DFT results

Crystal	Space group	Method	Result
monoclinic K2Cu3P4O12F4	P21/c, monoclinic	DFT (r2SCAN)	rms atomic displacement of potassium per Cartesian direction at 298 K 0.140 Å; rms atomic displacement of copper per Cartesian direction at 298 K 0.116 Å; rms atomic displacement of phosphorus per Cartesian direction at 298 K 0.098 Å; rms atomic displacement of oxygen per Cartesian direction at 298 K 0.124 Å; rms atomic displacement of fluorine per Cartesian direction at 298 K 0.135 Å
monoclinic La5Pd2O12	C2/m, monoclinic	DFT (r2SCAN)	rms atomic displacement of lanthanum per Cartesian direction at 298 K 0.070 Å; rms atomic displacement of palladium per Cartesian direction at 298 K 0.060 Å; rms atomic displacement of oxygen per Cartesian direction at 298 K 0.083 Å
hexagonal Tb3WO6(BO3)	P63, hexagonal	DFT (r2SCAN)	rms atomic displacement of terbium per Cartesian direction at 298 K 0.066 Å; rms atomic displacement of tungsten per Cartesian direction at 298 K 0.057 Å; rms atomic displacement of boron per Cartesian direction at 298 K 0.071 Å; rms atomic displacement of oxygen per Cartesian direction at 298 K 0.082 Å
hexagonal CaNi4B	P6/mmm, hexagonal	DFT (r2SCAN)	rms atomic displacement of calcium per Cartesian direction at 298 K 0.087 Å; rms atomic displacement of nickel per Cartesian direction at 298 K 0.084 Å; rms atomic displacement of boron per Cartesian direction at 298 K 0.078 Å